Computed values

r²SCAN with a full core hole run on amorphous indium gallium oxide with an atomic In:Ga ratio of 1:5, O atom (neighbours Ga at 1.86 Å (which has 4 O), Ga at 1.92 Å (5 O), In at 2.12 Å (5 O); 3.59 Å from the defect) at an O vacancy (charge 0; the missing O was bonded to 1 In and 2 Ga; nearest metals Ga at 1.5 Å, In at 1.8 Å, Ga at 2.3 Å, Ga at 3.2 Å and Ga at 3.4 Å), 1 eV broadening, energy scale calibrated to ZnO's measured peak (remark: not checked against measurements; a learned potential made the glass) finished: O K-edge σ_abs at peak 1 of 3 = 0.92 Mb, σ_abs at O K-edge peak 2 of 3 = 0.97 Mb, O K-edge absorption cross section at the 3rd of 3 peaks = 0.47 Mb
r²SCAN with a full core hole run on amorphous indium zinc oxide with an atomic In:Zn ratio of 1:1, O atom (neighbours Zn at 1.93 Å (which has 4 O), In at 2.06 Å (5 O), In at 2.19 Å (6 O), In at 2.52 Å (5 O)), defect-free, quenched sample 6, rearranged to a lower form, 1 eV broadening, energy scale calibrated to ZnO's measured peak (remark: not checked against measurements; a learned potential made the glass) finished: O K-edge σ_abs at peak 1 of 3 = 0.79 Mb, σ_abs at O K-edge peak 2 of 3 = 0.86 Mb, O K-edge absorption cross section at the 3rd of 3 peaks = 0.63 Mb
r²SCAN with half a core hole run on amorphous In-Ga-Zn oxide (In:Ga:Zn = 1:4:1), O atom (neighbours Ga at 1.91 Å (which has 5 O), Ga at 1.97 Å (5 O), In at 2.12 Å (6 O)), defect-free, quenched sample 8, 1 eV broadening, energy scale calibrated to ZnO's measured peak (remark: not checked against measurements; a learned potential made the glass) finished: O K-edge σ_abs at peak 1 of 3 = 1.29 Mb, σ_abs at O K-edge peak 2 of 3 = 0.76 Mb, O K-edge absorption cross section at the 3rd of 3 peaks = 0.80 Mb
LAK with a full core hole on r²SCAN geometries run on amorphous multicomponent oxide with In, Ga and Zn cations in a mole ratio of 2:2:1, O atom (of a hydroxyl; neighbours In at 2.32 Å (which has 6 O), In at 2.34 Å (5 O), In at 2.35 Å (6 O); H at 0.989 Å; 0.99 Å from the defect) at interstitial H (charge +1; as a hydroxyl; nearest metals In at 2.7 Å, Zn at 2.9 Å, In at 3.0 Å, Zn at 3.0 Å and In at 3.0 Å), 1 eV broadening, energy scale calibrated to ZnO's measured peak (remark: not checked against measurements; a learned potential made the glass; includes a lasting rearrangement of the glass) finished: O K-edge σ_abs at peak 1 of 3 = 0.69 Mb, σ_abs at O K-edge peak 2 of 3 = 1.40 Mb, O K-edge absorption cross section at the 3rd of 3 peaks = 0.52 Mb